Calculations on Ti4MoIr5 (space group P4/mmm) with DFT-PBEsol yield a bulk modulus K of 265 GPa. With MS-B86bl, we obtain for the (110) surface of Rb2TcBr2I4 (space group C2/m) (12.3 Å film) a WF of 5.18 eV. With DFT-PBEsol, we obtain for the (110) surface of MgIr₄ (space group I4/m, No. 87) (12.9 Å thin film) an electronic density of states near the Fermi level (within about 0.2 eV) of 0.838 states/eV per atom. With DFT-PBEsol, we obtain for N_O (site 1 of 3) in ZnSiO₃ (zinc metasilicate) (space group R3m, No. 160) (4.76% N-doped) (remark: doubtful) a computed widest gap in the density of states around EF of 1.137 eV. With hybrid DFT (HSE06), we obtain for Nᵢ⁰ in Sc₆ZrS₈ (space group Fm-3m, No. 225) (30-atom supercell, referenced to the pure elements) (remark: doubtful: it includes the strain energy of another functional's geometry) a formation enthalpy of 1.43 eV. Calculations on the (001) surface of Hf₂CoNi₆ (space group C2/m, No. 12) (11.9 Å thin film) with DFT-PBEsol yield a surface formation energy of 2.50 J m⁻². With MEAM (force field), we obtain for the (001) surface of Mn2Fe5 (space group P-1) (12.3 Å film) a surface formation energy of 2.23 J m⁻². With DFT (LDA), we obtain for the (11-20) surface of InGaF₆ (space group R-3, No. 148) (12.9 Å thin film) an IP of 9.96 eV. Calculations on the (11-20) surface of HgZn₂S₂Se (space group P3m1, No. 156) (4.0 Å thin film) with hybrid DFT (HSE06) yield a ⟨dNN⟩ of 2.323 Å, a film thickness t from the outermost nuclear positions of 2.534 Å and a minimum atomic pair distance r_min of 2.258 Å. Calculations on a neutral O vacancy (site 2 of 3) in NbTi3O8 (space group C2/m) (36-atom cell) with DFT-PBEsol (remark: doubtful: the average over energy may be far from the value at the Fermi level itself, and can even change the other way) yield an electronic density of states near the Fermi level (within about 0.4 eV) of 0.510 states/eV per atom. Calculations on InSnSb (space group F-43m) with rMS-RPBEl yield a cell volume per atom of 32.0 A^3/atom. Calculations on Ca₄TeSF₄ (space group Cmmm, No. 65) with hybrid DFT (HSE06) yield a computed Eg of 3.27 eV. With hybrid DFT (HSE06), we obtain for the (111) surface of TbB₆ (terbium hexaboride) (space group Pm-3m, No. 221) (7.1 Å thin film) (remark: doubtful: the cells may be in different spin or electronic states, so their differences needn't come from the stated change) a net spin moment of 0.87 μ_B/atom. Calculations on a neutral La vacancy (next to 3 Al and 4 Si) in La2AlSi (space group Amm2) (48-atom cell) with DFT-PBEsol yield an electronic density of states near the Fermi level (within about 0.4 eV) of 0.862 states/eV per atom. With MGGAC, we obtain for the (10-10) surface of InAl₂P₂As (space group P6₃mc, No. 186) (6.9 Å thin film) an IP of 5.46 eV. Calculations on a neutral P vacancy (site 3 of 3) in Al2B2P3Sb (space group R3m) (32-atom cell, from the pure elements) with TM (remark: doubtful: it includes the strain energy of another functional's geometry) yield a formation enthalpy of 2.43 eV. Calculations on the (100) surface of IrCu₃ (space group P4/nmm, No. 129) (5.4 Å thin film) with DFT (r2SCAN) yield a surface formation energy of 2.10 J m⁻². With MACE-MPA-0 (machine-learned potential), we obtain for SrAuAg (space group P-6m2, No. 187) a ΔEf of -0.54 eV per atom. With DFT-PBEsol, we obtain for Ag substituting for Pt in Ru2PtCuAl2 (space group P4/mmm) (1 in 4) an electronic density of states near the Fermi level (within about 0.4 eV) of 0.812 states/eV per atom. With Tersoff (force field), we obtain for Si7C (space group I-42m) a cell volume per atom of 16.9 A^3/atom. With DFT-PBEsol, we obtain for Cu₃O₂F₂ (space group P2₁/c, No. 14) (remark: doubtful) a cell volume per atom of 11.3 A^3/atom. With hybrid DFT (HSE06), we obtain for Al_Ga (next to 8 Ga, 2 Mg and 2 Zn) in MgZnGa₆ (space group P4/mmm, No. 123) (1 out of 24) a ΔE_sub of 0.05 eV. With r²SCAN+D3(BJ), we obtain for the (10-11) surface of Pd₂AgSn₄ (space group R-3m, No. 166) (7.5 Å thin film) an electronic density of states near the Fermi level (within about 0.2 eV) of 0.354 states/eV per atom. Calculations on Ta₄W₂Mo₃ (space group P-3m1, No. 164) with DFT-PBEsol yield a ΔEf of -0.15 eV per atom. Calculations on Rh_Cu⁰ (next to 10 Cu and 2 Rh) in RhCu₇ (space group Fm-3m, No. 225) (supercell size: 32 atoms) with TM yield an electronic density of states near the Fermi level (within about 0.4 eV) of 0.508 states/eV per atom. With MACE-MPA-0 (machine-learned potential), we obtain for Zr_Ti (3-fold site) in Ti₂Mo₂S₇Te (space group P3m1, No. 156) (1 out of 8) (remark: doubtful: it includes the strain energy of another functional's geometry) a ΔE_sub of 0.02 eV. With DFT-PBEsol, we obtain for Sc₆AlGaO₂ (space group Fmmm, No. 69) a polycrystalline longitudinal elastic wave velocity vl of 6.331 km/s, a polycrystalline transverse sound velocity of 3.413 km/s and an elastic-constant Debye temperature TD of 445.3 K. Calculations on TaTcIrAl (space group F-43m, No. 216) with hybrid DFT (HSE06) yield an electronic density of states near the Fermi level (within about 0.4 eV) of 0.014 states/eV per atom. Calculations on Y₃Pd₂Al₇ (space group R-3m, No. 166) with DFT-PBEsol yield an electronic density of states near the Fermi level (within about 0.4 eV) of 0.491 states/eV per atom, a G_VRH of 64.04 GPa, a Young's modulus (Voigt–Reuss–Hill average) of 158.1 GPa, a second-order elastic constant C11 of 177.4 GPa, a second-order elastic constant C12 of 51.21 GPa and a second-order elastic constant C13 of 59.64 GPa. Calculations on the (010) surface of FeCo3Pt (space group P21/m) (3.6 Å film) with PET-OMat-S (machine-learned potential) yield a surface formation energy of 2.30 J m⁻². With DFT (r2SCAN), we obtain for CaCu₄Zn₂ (space group I4/mmm, No. 139) a cell length a of 6.405 Å, a c-axis lattice parameter of 4.979 Å, a density of 6.912 g/cm3, a ⟨dNN⟩ of 2.504 Å and a minimum atomic pair distance r_min of 2.435 Å. Calculations on a sheet of Sb₂SSeTe (space group C2/m, No. 12) (layer number N = 1) with r²SCAN+D4+SOC (remark: doubtful: it includes the strain energy of another functional's geometry) yield a ΔEf of -0.20 eV per atom.